First-principles data

| compound | space group | system | theory | remark | result |
|---|---|---|---|---|---|
| C | Fd-3m | Ge on C's site next to N on C's site, charge 0, spin 1/2, about Cs symmetry, nucleus: C with 4 C at 1.53 to 1.55 Å, 2.35 Å from the atom with the most spin | DD-PBE0 on HSE06 geometries | - | isotropic ¹³C hyperfine coupling constant 22.1 MHz; axial component b of the carbon-13 hyperfine tensor (A∥ = a + 2b) 1.91 MHz; site spin magnetisation (Voronoi-cell integration) 0.019 electrons |
| 4H-carborundum | - | defect pair of a vanadium dopant on a Si site and a Si antisite on the C site, 4H polytype, charge 0, spin 1/2, on the quasi-cubic site of C and the quasi-cubic site of Si, about C1 symmetry, nucleus: C with 3 Si at 1.86 to 1.90 Å and 1 V at 1.90 Å, 1.9 Å from the atom with the most spin | DD-PBE0 on HSE06 geometries | - | isotropic ¹³C hyperfine coupling constant -15.1 MHz; axial component b of the carbon-13 hyperfine tensor (A∥ = a + 2b) -1.61 MHz; site spin magnetisation (Voronoi-cell integration) -0.032 electrons |
| c-boron nitride | - | Mg<sub>B</sub>-C<sub>B</sub> associate, charge -1, spin 1/2, about C1 symmetry, nucleus: C with 3 N at 1.40 to 1.48 Å, part of the defect and with the most spin | HSE06 hybrid DFT | this charge is never the stable one | isotropic ¹³C hyperfine coupling constant 238 MHz; axial component b of the carbon-13 hyperfine tensor (A∥ = a + 2b) 72.3 MHz; site spin magnetisation (Voronoi-cell integration) 0.563 electrons; net s-electron spin within the atom's projector augmented-wave sphere 0.044 electrons; p contribution to the site's PAW-sphere spin magnetisation 0.377 electrons |
| wurtzite aluminium nitride | - | C<sub>N</sub>-C<sub>N</sub> associate, charge -1, spin 1/2, about Cs symmetry, nucleus: C with 4 Al at 1.91 to 1.97 Å, part of the defect and with the most spin | r2SCAN on HSE06 geometries | in a test radical the isotropic part was over 25% off the all-electron value | isotropic ¹³C hyperfine coupling constant 58.3 MHz; axial component b of the carbon-13 hyperfine tensor (A∥ = a + 2b) 36.8 MHz |
| monoclinic zirconium(IV) oxide | - | Ti<sub>Zr</sub>-C<sub>O</sub> associate, charge +1, spin 1/2, on the O site with 3 Zr at a mean 2.09 Å, about C1 symmetry, nucleus: C with 1 O at 1.37 Å, 1 Ti at 1.97 Å and 2 Zr at 2.39 to 2.69 Å, part of the defect and with the most spin | DD-PBE0 on HSE06 geometries | this charge is never the stable one | isotropic ¹³C hyperfine coupling constant 55.3 MHz; axial component b of the carbon-13 hyperfine tensor (A∥ = a + 2b) 52.0 MHz; site spin magnetisation (Voronoi-cell integration) 0.588 electrons |
| monoclinic hafnium(IV) oxide | #14 | S<sub>O</sub>-C<sub>O</sub> associate, charge -1, spin 1/2, on the O site with 4 Hf at a mean 2.20 Å and the O site with 3 Hf at a mean 2.08 Å, about C1 symmetry, nucleus: C with 4 Hf at 2.17 to 2.26 Å and 1 S at 2.39 Å, part of the defect and with the most spin | PBEsol on HSE06 geometries | this charge is never the stable one | isotropic ¹³C hyperfine coupling constant 47.2 MHz; axial component b of the carbon-13 hyperfine tensor (A∥ = a + 2b) 39.8 MHz; site spin magnetisation (Voronoi-cell integration) 0.448 electrons |